1. α-cristobalite SiO2(101) with 4.9 single silanols per nm², C atom (in a molecule with no bond to the surface; bonded to 2 H, C and Si) of intact adsorbed (3-aminopropyl)triethoxysilane, coverage 0.61 per nm²: HSE06 ΔSCF on r²SCAN+rVV10 geometries (remark: its lab check passed, but had no case like this) EB(C 1s) (adsorbate-free surface E_vac = 0, calibrated to one experimental line) 289.86 eV
2. clean Ru(0001), C atom (bonded to 3 H and C; one of 4 alike) of intact adsorbed Hf(NEtMe)4, coverage 0.63 per nm²: r²SCAN ΔSCF on r²SCAN+rVV10 geometries (remark: its lab check passed, but had no case like this) binding energy Eb of the carbon 1s level with respect to the Fermi energy after calibration to one experimental line 284.73 eV
3. bare (001) surface of C54-TiSi₂, C atom (bonded to 2 H, C and Zn, and to Ti of the surface; one of 2 alike) of intact adsorbed ZnEt2, coverage 0.64 per nm²: RPBE ΔSCF on r²SCAN+rVV10 geometries (remark: its lab check passed, but had no case like this; the thin slab distorts; the surface is metastable, as it has a lower form) binding energy Eb of the carbon 1s level with respect to the Fermi energy after calibration to one experimental line 284.09 eV
4. amorphous HfO₂ with 6.7 OH groups/nm², C atom (bonded to 3 H and Ga; one of 3 alike) of intact adsorbed GaMe3, coverage 0.84 per nm²: PBEsol ΔSCF on r²SCAN+rVV10 geometries (remark: its lab check passed, but had no case like this; one small patch, and a learned potential made the glass) EB(C 1s) (adsorbate-free surface E_vac = 0, calibrated to one experimental line) 287.52 eV
5. bare Mo(110), C atom (bonded to H and 2 C, and to Mo of the surface; one of 2 alike) of intact adsorbed Pt(MeCp)Me3, coverage 0.89 per nm²: r²SCAN ΔSCF on r²SCAN+rVV10 geometries (remark: its lab check passed, but had no case like this; partly dissociated, with a bond stretched by over 18%) binding energy Eb of the carbon 1s level with respect to the Fermi energy after calibration to one experimental line 283.56 eV
6. bare NiSi(010), in the setting Pnma, whose b is the shortest axis, C atom (bonded to 3 H and Ga, and to Ni of the surface) of intact adsorbed GaMe3, coverage 0.89 per nm²: r²SCAN ΔSCF on r²SCAN+rVV10 geometries (remark: its lab check passed, but had no case like this; the thin slab distorts; the surface is metastable, as it has a lower form; at best metastable, as a reacted form is lower) binding energy Eb of the carbon 1s level with respect to the Fermi energy after calibration to one experimental line 283.36 eV
7. bare TiN (100) substrate, C atom (in C5H9O2; bonded to 4 C) of reacted tBuCOOH (split into C5H9O2 (on Ti) and H (on Ti)), coverage 0.86 per nm²: r²SCAN ΔSCF on r²SCAN+rVV10 geometries (remark: its lab check passed, but had no case like this; other products may be lower; the hole is probably overscreened in this small cell; a charge-transfer final state, so the main line may lie higher) binding energy Eb of the carbon 1s level with respect to the Fermi energy after calibration to one experimental line 286.24 eV
8. Si(100)-(2×1), with one NH2 and one H on each dimer, and every NH2 on the same side of the row, C atom (in C2H4O2; bonded to 3 H and C) of reacted acetic acid (inserted into a surface Si-Si bond), coverage 0.85 per nm²: r²SCAN ΔSCF on r²SCAN+rVV10 geometries (remark: other products may be lower) EB(C 1s) (adsorbate-free surface E_vac = 0, calibrated to one experimental line) 289.31 eV
9. bare RuAl (110) substrate, C atom (in CH3; bonded to 3 H, and to 2 Ru of the surface) of reacted SiMe3F (split into C2H6FSi (on Ru) and CH3 (on Ru)), coverage 1.00 per nm²: r²SCAN ΔSCF on r²SCAN+rVV10 geometries (remark: its lab check passed, but had no case like this; other products may be lower) binding energy Eb of the carbon 1s level with respect to the Fermi energy after calibration to one experimental line 283.84 eV
10. bare α-Al2O3(0001), C atom (in C2F3O2; bonded to 3 F and C) of reacted CF3COOH (split into C2F3O2 (on Al) and H (on O)), coverage 0.73 per nm²: r²SCAN ΔSCF on r²SCAN+rVV10 geometries (remark: its lab check passed, but had no case like this; other products may be lower; less sure, as electrons probably drifted into a level that the hole pulls down) EB(C 1s) (adsorbate-free surface E_vac = 0, calibrated to one experimental line) 298.04 eV
11. clean Ir(111), C atom (bonded to 3 H and C) of intact adsorbed EtSH, coverage 0.98 per nm²: PBEsol ΔSCF on r²SCAN+rVV10 geometries (remark: its lab check passed, but had no case like this) binding energy Eb of the carbon 1s level with respect to the Fermi energy after calibration to one experimental line 284.42 eV
12. Si₃N₄(0001) (β phase, NH₂: 6.0 nm⁻², NH: 6.0 nm⁻²), C atom (bonded to H, O and 2 C; one of 4 alike) of intact adsorbed Hf(OiPr)4, coverage 0.67 per nm²: r²SCAN ΔSCF on r²SCAN+rVV10 geometries (remark: its lab check passed, but had no case like this) EB(C 1s) (adsorbate-free surface E_vac = 0, calibrated to one experimental line) 290.48 eV